Calculated properties

Calculations on an F atom (bonded to Si of the surface) of reacted SiF4 (split into F3Si (on O) and F (on Si)) on dehydrated a-SiO2 surface carrying free OH groups (1.4 per nm²) alongside strained, exposed Si atoms (coverage 0.69 × 10¹⁴ cm⁻²) with r2SCAN on r2SCAN+rVV10 geometries (remark: one small patch, and a learned potential made the glass; the surface is metastable, as it has a lower form; other products may be lower) yield a Bader charge of F (ground state) of -0.83 e, a Bader charge of F (with the core hole, counting its charge) of 0.01 e and an adsorbate's gain of Bader electrons with the core hole (which overstates the charge transfer) of 0.16.